{"compound": "interstitial H near the interface of amorphous SiO2 on β-Ga2O3(-201)", "system": "5.2 Å into the β-Ga2O3 from interface 2, bonded to 1 O at charge +1, bonded to 2 Ga at charge -1", "method": "HSE06", "remark": "one site in one model; a metastable level; the H stays a proton, with its electrons on the stack's own atoms; this method missed its lab check; includes rebonding", "vertical level above valence band of β-Ga2O3 (charge -1 to 0) [eV]": 0.98, "relaxation energy after the vertical transition from charge -1 to 0 [eV]": 2.23, "ΔQ = (Σ m_i ΔR_i²)^½ between charge states 0 and -1 [amu^½ Å]": 3.6}